We ran r²SCAN on Nb at the Σ5 (210)[001] symmetric tilt grain boundary in fcc Rh (substituting for Rh 1.2 Å from the boundary plane, one solute atom per 0.81 nm²) (remark: this method missed its lab check) and found that its E_seg vs. substitutional solute in bulk Rh (E_seg < 0: segregation favored) is -0.02 eV.

We ran transition-state theory on HSE06-D3(BJ)//r²SCAN+rVV10 on the reaction BH3(g) → BH2* + H* (dissociative adsorption) at the two atoms of one dimer (bare Si and bare Si) on 3C-SiC(001)-2x1, H-covered except at the site (1.52 nm² simulation cell) (remark: r2SCAN+rVV10 missed its lab check on barriers) and found that its log10 of the surface reaction rate constant in s⁻¹, starting from the adsorbed state, at 1100 °C is 12.0, its log10 of the surface reaction rate constant in s⁻¹, starting from the adsorbed state, at 1350 °C is 12.1 and its log10 of the surface reaction rate constant in s⁻¹, starting from the adsorbed state, at 1600 °C is 12.2.